DFT results

At the transition-state theory on ωB97M-V//r²SCAN+rVV10 with a CCSD(T) cluster correction level, the etch step (*O)Si(CH3)3 + HI(g) → (*O)SiI(CH3)2 + CH4(g) (HI replacing CH3) on α-cristobalite SiO2(101) with 2.4 -OSi(CH3)3 nm⁻² and 2.4 OH nm⁻² (in-plane supercell area: 1.63 nm2) (remark: r2SCAN+rVV10 missed its lab check on barriers) shows a log10 of the rate of crossing the barrier in s⁻¹ (from the gas at 1 Torr, per free site, 25 °C) of -23.1, a log10 of the rate of crossing the barrier in s⁻¹ (from the gas at 1 Torr, per free site, 250 °C) of -12.4, a log10 of the rate of crossing the barrier in s⁻¹ (from the gas at 1 Torr, per free site, 600 °C) of -6.7, a log10 of the rate constant of crossing the barrier in s⁻¹ (from the adsorbed state, 25 °C) of -16.1 and a log10 of the rate constant of crossing the barrier in s⁻¹ (from the adsorbed state, 250 °C) of -4.5.

According to transition-state theory on rev-vdW-DF2//r²SCAN+rVV10, the reaction N-H* + Si2Cl6 → N-Si(SiCl3)Cl2* + HCl (first ligand exchange; SiCl3 = trichlorosilyl) on dimerized silicon (100)-(2×1) whose dimers each carry one hydrogen atom and one NH2 group, the latter always on the same side of the row (computational cell spanning 1.18 nm^2) (remark: r2SCAN+rVV10 missed its lab check on barriers; the products lie above the transition state) has a log10 of the rate of crossing the barrier in s⁻¹ (from the gas at 1 Torr, per free site, 200 °C) of 3.4, a log10 of the rate of crossing the barrier in s⁻¹ (from the gas at 1 Torr, per free site, 300 °C) of 2.5, a log10 of the rate of crossing the barrier in s⁻¹ (from the gas at 1 Torr, per free site, 400 °C) of 1.8, a log10 of the rate constant of crossing the barrier in s⁻¹ (from the adsorbed state, 100 °C) of 11.2, a log10 of the rate constant of crossing the barrier in s⁻¹ (from the adsorbed state, 200 °C) of 11.5 and a log10 of the rate constant of crossing the barrier in s⁻¹ (from the adsorbed state, 300 °C) of 11.7.